Simulation summary

According to CCSD(T)//ωB97X-D3(BJ), the dissociative attachment process e + RuO2I → O + RuOI⁻ in the gas phase (remark: not checked against measurements; a large triples correction) has a minimum energy thermochemically required for the reaction at 0 K of 2.71 eV.

According to r²SCAN ΔSCF, an O atom (neighbours Ga at 1.82 Å (which has 4 O), Ga at 1.89 Å (4 O), In at 2.18 Å (6 O); 2.99 Å from the defect) at an O vacancy holding one H (charge +1; as H on metal; the missing O was bonded to 1 Ga and 2 Zn; nearest metals Ga at 1.7 Å, Zn at 2.0 Å, Ga at 3.0 Å, Zn at 3.1 Å and Ga at 3.7 Å) in amorphous InGaZnO4 of low density (5.53 g/cm³) (remark: not checked against measurements; a learned potential made the glass; without the cell's charged background, about 0.2 eV higher per unit of positive charge) has a ΔEB(O 1s) with respect to the pristine-film O average of 0.39 eV.

At the harmonic transition-state theory on optB88-vdW//rev-vdW-DF2 level, SiClN(C(CH3)(NCH3))(CH3)* → SiN(C(CH3)(NCH3))(CH3)* + Cl* on the Ni-terminated δ-Ni2Si(100) surface (b < a < c) (remark: the same calculation in rev-vdW-DF2 missed its lab check on barriers; the surface itself rearranges) shows a log10 kf(200 °C) in s⁻¹ of 9.8, a log10 kf(300 °C) in s⁻¹ of 10.3, a log10 kf(400 °C) in s⁻¹ of 10.6 and a log10 of the reverse rate coefficient in s⁻¹ per surface site at 300 °C, for unit coverages of the reacting species of 9.7.

According to LC-ωPBE, silicon dangling bond with two Si neighbors and one O neighbor, near the interface between Si(001) and SiO2 (1.2 Å into the Si from interface 1, total charge 0, reaction: Si• + NH3 → Si-NH2 + H) (remark: one path at one site in one model; the released atom ends up bonded, not free; an end point may not be fully relaxed; the path dips below its end; not checked against measurements) has a reaction energy (negative = exothermic) of -0.16 eV.